DFT results

| Formula | Symmetry | Case | Method | Result |
|---|---|---|---|---|
| MoTe4Ti | P-3m1, no. 164 | cell parameters taken from HfTiTe4 | optB88-vdW | calculated band-gap energy 0.00 eV |
| L21 Co2MnSb | - | - | PBEsol | maximum local spin moment 3.401 μ_B; VRH Poisson's ratio 0.316; isotropic aggregate VP 5.469 km s⁻¹; polycrystalline transverse sound velocity 2.837 km s⁻¹; Debye temperature (elastic) 401.8 K |
| Br2PPb2Rb | P-6m2, no. 187 | ε_biax = -1% in the (0001) plane | GW (G₀W₀@PBE) | calculated lowest direct bandgap 0.735 eV |
| V3BiSb | R-3m | +1% biaxial strain in the (0001) plane | LDA | near-Fermi-level density of states (DOS, window half-width ≈ 0.2 eV) 1.130 states/eV per atom |
| ordered Rb3P0.5As0.5 | P-6m2, no. 187 | - | PBE+D3(BJ) | ΔEf -0.24 eV atom⁻¹ |
| Ta2O5 | Pmm2 | -2% biaxial strain in the (001) plane | PBE | total energy per atom referenced to zero strain 11.90 meV/atom; mean in-plane stress (negative in compression) -7.238 GPa |
| MoSe8TaW2 | P3m1, no. 156 | ε_biax = -2.4% in the (0001) plane | GFN1-xTB (tight binding) | near-Fermi-level density of states (DOS, window half-width ≈ 0.4 eV) 0.315 states/eV per atom; total energy per atom referenced to zero strain 12.81 meV/atom; mean in-plane stress (negative in compression) -4.503 GPa |
| CuPt-ordered InGaAs2 | R3m | - | r2SCAN | volume 25.6 A^3/atom |